Computed values

transition-state theory on optB88-vdW//r2SCAN+rVV10 run on hydroxylated monoclinic ZrO2(-111) with 4.5 bridging OH nm⁻², reaction O-H* + HfCp2Cl2 → O-Hf(C5H5)Cl2* + CpH (HfCp2Cl2 = dichlorobis(cyclopentadienyl)hafnium), 1.33 nm² surface unit cell, gas-phase pressure of 10 Pa (remark: r2SCAN+rVV10 missed its lab check on sticking probabilities; a higher saddle may lie on the way; a lower path may exist; includes a rearrangement of the surface; other bonds change too; with estimated vibrations) finished: Arrhenius activation energy for reaction from the adsorbed state (250 °C) = 1.10 eV, log10 of the first-order rate constant for reaction of the adsorbed species, in s⁻¹, at 250 °C = 1.7